Computed values

| Formula | Symmetry | System | Method | Change in the relaxation volume on pairing [Å³] | Largest displacement of a host atom [Å] | Bader charge of Si [e] | Shortest Si-Cu distance [Å] | Displacement of Si off the lattice site [Å] | Bader charge of C [e] |
|---|---|---|---|---|---|---|---|---|---|
| Cu | Fm-3m | substitutional-interstitial Si-C pair (Si on the Cu site), supercell of 108 sites, pair distance 3.29 Å, 3 shared host neighbours, C with 6 neighbouring Cu | DFT (r2SCAN) | 0.1 | 0.15 | 0.11 | 2.47 | 0.10 | -0.94 |